Calculated properties

With RPBE, we obtain for a NiPtSn2(10-10) slab in #164 (remark: on (10−10), nearest to Ni) an energy of CH4's fragments side by side in RPBE of 1.75 eV.

Calculations on a Cu4GaIr(010) slab in #65 with RPBE yield an energy of CH4's fragments side by side in RPBE of 0.22 eV.

Calculations on an InPd2Th2(201) slab in #127 with RPBE yield an energy of CH4's fragments side by side in RPBE of 0.13 eV.

Calculations on a LuNiSi(101) slab in #62 with RPBE yield an energy of CH4's fragments side by side in RPBE of 0.68 eV.

Calculations on an AcRhZn(210) slab in #62 with RPBE (remark: on (210), nearest to Ac and Rh) yield an energy of CH4's fragments side by side in RPBE of 0.70 eV.

With RPBE, we obtain for a HoN2Zr(10-14) slab in #166 an energy of CH4's fragments side by side in RPBE of 1.06 eV.

Calculations on a GdIrSb(100) slab in #62 with RPBE yield an energy of CH4's fragments side by side in RPBE of 0.35 eV.

Calculations on a RhSnTh(11-21) slab in #189 with RPBE (remark: on the ThRh side of (11−21), nearest to Rh and Th) yield an energy of CH4's fragments side by side in RPBE of 0.25 eV.

Calculations on the (001) surface of GdMn2Ge2 in I4/mmm with RPBE yield an energy of CH4's fragments side by side in RPBE of 0.37 eV.

Calculations on a MgCu2-type Al2La(111) slab with RPBE yield an energy of CH4's fragments side by side in RPBE of 0.44 eV.

Calculations on a Heusler CuRh2Sn(110) slab in #225 with RPBE (remark: on (110), nearest to Rh) yield an energy of CH4's fragments side by side in RPBE of 0.52 eV.

Calculations on an InPt2Sn(001) slab in #59 with RPBE yield an energy of CH4's fragments side by side in RPBE of 1.82 eV.

With RPBE, we obtain for the (100) surface of LaPd2 in Fd-3m an energy of CH4's fragments side by side in RPBE of 0.06 eV.

With RPBE, we obtain for a Pd7Sb(111) slab in #225 an energy of CH4's fragments side by side in RPBE of 0.62 eV.

Calculations on a Cu4EuPd(10-11) slab in #187 with RPBE yield an energy of CH4's fragments side by side in RPBE of 0.49 eV.